First-principles data

compound	symmetry	case	theory	remark	result
SiF_ads → F_ads + Si_ads step on the Si-terminated NiSi2(111) surface	-	-	harmonic transition-state theory on rev-vdW-DF2	this method missed its lab check on barriers	log10 of the rate constant of the forward reaction in s⁻¹ at 200 °C 7.9; log10 of the rate constant of the forward reaction in s⁻¹ at 300 °C 8.7; log10 of the rate constant of the forward reaction in s⁻¹ at 400 °C 9.3; common logarithm of the rate constant of the back reaction in s⁻¹ per site, at 300 °C and unit coverages 3.6
reaction Ir(C2H4)2(acac)* + O* → Ir(CH3C(O)CC(CH3)O)(C2H4)2* + OH* on Ir(211)	-	acac: acetylacetonate	harmonic transition-state theory on optB88-vdW//rev-vdW-DF2	the same calculation in rev-vdW-DF2 missed its lab check on barriers	log10 of the forward rate constant in s⁻¹ at 200 °C, per site at unit coverages -2.9; log10 of the forward rate constant in s⁻¹ at 300 °C, per site at unit coverages -0.1; log10 of the forward rate constant in s⁻¹ at 400 °C, per site at unit coverages 1.9; common logarithm of the rate constant of the back reaction in s⁻¹ per site, at 300 °C and unit coverages -11.7
reaction (Cp)* → cyclo[CCHCHCHCH]* + H* on Ni/Si-terminated NiSi(111) precovered with 13.0 Si per nm²	-	1.16 nm² cell	rev-vdW-DF2	not checked against measurements	reaction energy with each species adsorbed separately -0.13 eV
amorphous InGaZnO4 (cooled at 270 K/ps)	-	In atom (bonded to 5 O; 3.78 Å from the defect) at an O vacancy (charge +2; the missing O was bonded to 2 In and 2 Zn; nearest metals In at 2.4 Å, Zn at 2.4 Å, In at 2.4 Å, Zn at 2.5 Å and Zn at 3.2 Å)	r2SCAN	not checked against measurements; a learned potential made the glass; without the cell's charged background, about 0.2 eV higher per unit of positive charge; with the core hole its sign may differ	ΔEB(In 1s, initial state) with respect to the pristine-film In average 0.04 eV; defect-induced initial-state shift in the In 1s binding energy of the same atom 0.34 eV
beta-trisilicon tetranitride	P6_3/m	Ti_Si, in its lowest form at each charge	HSE06	not checked against measurements	defect relaxation volume in charge state -1 at EF = E_VBM 9.8 Å3; relaxation volume in charge state -1 with the Fermi level at the conduction band minimum 7.5 Å3
surface reaction cyclo[CH2CH2CH2CHCH](ads) → cyclo[CH2CH2CHCHCH](ads) + H(ads) on CoSi2(110) with mixed Co/Si termination	-	-	RPBE//rev-vdW-DF2	not checked against measurements	reaction energy with each species adsorbed separately 0.75 eV
gas-phase ion-pair formation e⁻ + CpH → C5H5⁺ (SMILES [C]1=CCC=C1) + H⁻ + e⁻	-	parent molecule: cyclopentadiene	B2GP-PLYP-D3(BJ)//ωB97X-D3(BJ)	not checked against measurements	thermodynamic threshold energy at 0 K 12.47 eV
shorted Hf0.5Zr0.5O2-based FeCAP (Pca21 phase, (001) orientation) with CoSi2(001) electrodes terminated by cobalt	-	8 cation planes thick, ordered alloy, fluorite-type CoSi2 strained to fit the film, abrupt single-domain model, polarization counted from cubic fluorite	PBEsol with a finer k-mesh on r2SCAN+rVV10 geometries	the same calculation in HSE06 missed its lab check; the electrode is strained by up to 5.1%	electron injection barrier at the electrode from which the polarization points away 1.39 eV; electron barrier height for polarization directed toward the interface 2.44 eV; Schottky barrier for holes ΦBp (P away from the contact) 2.67 eV; φBp at the interface where P points from the film into the electrode 1.62 eV
aqueous cleavage of the Si-B bond of SiH2(OH)-BH3⁻ (a cluster model of boron-doped silicon) by F⁻	-	3 further explicit waters, etchant at 1 mol/L, direct path with no adduct	ωB97M-V/C-PCM//B3LYP-D4	this method missed its lab check; the change with temperature is unreliable; continuum solvation is poor at so high a charge	log10 of the Eyring rate constant per bond (s⁻¹) at 80 °C and 1 M etchant -12.4
gaseous CoCl(CO)	-	name: carbonylchlorocobalt	ωB97M-V//ωB97X-D3(BJ)	-	Co 3d AO contribution to the ionized MO (vertical ionization) 62 %; Cl 3p AO contribution to the ionized MO (vertical ionization) 25 %; C 2p AO contribution to the ionized MO (vertical ionization) 6 %; O 2p AO contribution to the ionized MO (vertical ionization) 5 %; r_rms (ionized orbital, vertical ionization) 1.6 Å
intermediate in the aqueous cleavage of the Si-N bond of Si(OH)-NH at a corner of the cage Si4(NH)6, whose other corners bear H (a cluster model of silicon nitride) by H3PO4	-	3 further explicit waters, etchant at 1 mol/L, associative path; at this point: adduct	B3LYP-D4/C-PCM	-	r(Si–N_leaving) 2.160 Å
amorphous Ga-Zn-O with Ga:Zn = 1:2	-	Ga atom (neighbours O at 1.78, 1.86 and 1.87 Å; nearest metal Ga at 2.88 Å; 1.71 Å from the defect) with the most spin in its sphere at an O vacancy (charge +1; the missing O was bonded to 2 Ga and 1 Zn; nearest metals Ga at 1.7 Å, Ga at 1.7 Å, Zn at 2.2 Å, Zn at 2.7 Å and Zn at 3.6 Å)	HSE06 on r2SCAN geometries	a learned potential made the glass; this form is never the stable one in HSE06	atomic s spin population ρs in the PAW sphere 0.047 electrons; p-electron spin moment of the atom within its PAW sphere 0.087 electrons; d-projected spin population within the atomic PAW sphere 0.014 electrons
[Ge(HO2)2(OH)2(H2O)](aq)	-	trigonal bipyramidal, singlet, ligand bound by 2 O, protonated at O ×2; ligand, in any protonation state: peroxide	ωB97M-V/SMD//B3LYP-D4 with 12 explicit outer waters	-	total intrinsic atomic orbital (IAO) charge on the outer waters 0.20 e
bare Cu(111) slab	-	reaction Hf(MeCp)2Me(OMe) → Hf(MeCp)2(OMe)* + Me* (Hf(MeCp)2Me(OMe) = methoxo(methyl)bis(methylcyclopentadienyl)hafnium) at a full inhibitor layer of acetic acid (bound by AcOH → C2H3O2* + ½ H2; 6.7 per nm²), less one molecule per cell,, 1.48 nm² cell, gas at 10 Pa	transition-state theory on rev-vdW-DF2//r2SCAN+rVV10	not checked against measurements; a product has no bond to the surface, and might desorb; an unconfirmed saddle; the inhibitors move aside, over an unknown barrier; the product can fall back, so it assumes a further step that takes 1 s; with estimated vibrations	log10(r_net / s⁻¹) per site at 150 °C, competing reactions neglected -23.4; log10(r_net / s⁻¹) per site at 250 °C, competing reactions neglected -21.9; log10(r_net / s⁻¹) per site at 350 °C, competing reactions neglected -20.8
isolated Cl⁰–Zn⁰ atom pair	-	lowest electronic state found, head-on collision, by centre-of-mass energy	scalar-relativistic PBE0	not checked against measurements	minimum internuclear distance at a collision energy of 1000 eV 0.4981 Å; minimum internuclear distance at a collision energy of 3000 eV 0.3309 Å
gas-phase dissociative ionization e⁻ + InCp → In⁺ + Cp + 2 e⁻	-	-	ωB97M-V//ωB97X-D3(BJ)	not checked against measurements	thermodynamic threshold energy at 0 K 8.92 eV